Computed values

We ran RPBE on Bi₂ScFeO₆ (bismuth scandium iron oxide) (Cm, #8) (remark: doubtful: it includes the strain energy of another functional's geometry) and found that its E_form is -1.62 eV atom⁻¹.
When a two-dimensional crystal of InSbSTe₂ is calculated with PW91 (remark: doubtful: it includes the strain energy of another functional's geometry), the E_form is -0.19 eV atom⁻¹.
When the Li-Zn compound LiZn (P4₂/mmc, #131) is calculated with GGA-PBEsol, the E_form is -0.15 eV atom⁻¹.
We ran GGA-PBE on Sr₂HfZrO₆ (strontium hafnium zirconium oxide) (Pmma, #51) (remark: doubtful: it includes the strain energy of another functional's geometry) and found that its E_form is -3.36 eV atom⁻¹.
When zirconium silicate (P2₁/m, #11) is calculated with GGA-PBE, the E_form is -2.90 eV atom⁻¹. Experiment gives ZrSiO4 (zircon, I41/amd) a formation enthalpy of -2033.4 kJ/mol (298 K).
When SnSSe (Cc) is calculated with GGA-PBEsol (remark: doubtful: it includes the strain energy of another functional's geometry), the E_form is -0.28 eV atom⁻¹.
We ran SevenNet-0 (machine-learned potential) on Ga₄PAs₃ (Amm2, #38) and found that its E_form is -0.37 eV atom⁻¹.
When ZrVPt₂Si₂ (zirconium vanadium platinum silicide) (Pmn2₁, #31) (spins ferromagnetic) is calculated with LAK (remark: doubtful: it includes the strain energy of another functional's geometry), the E_form is -0.95 eV atom⁻¹.